Simulation summary

| formula | system | functional | closest vanadium–antimony distance, charge state 0 [Å] | off-center distance of the V dopant, charge state 0 [Å] | closest vanadium–antimony distance, charge state -1 [Å] | off-center distance of the V dopant, charge state -1 [Å] |
|---|---|---|---|---|---|---|
| zinc blende AlSb | vanadium-for-Al substitution | DD-RSH-CAM | 2.70 | 0.10 | 2.74 | 0.14 |